compound	case	theory	remark	greatest recoil energy of any of the slab's H atoms [eV]
SiO$_2$ (amorphous, 1.4 free OH/nm²)	one impact of a neutral 35 eV Ar atom, incident along the normal, aimed at a point 0.1 Å from the highest Si atom, on a line that passes 1.28 Å from O at the top and 1.96 Å from H 0.1 Å above the top, slab at 0 K	r²SCAN molecular dynamics	one trajectory, not a mean; a learned potential made the glass	0.56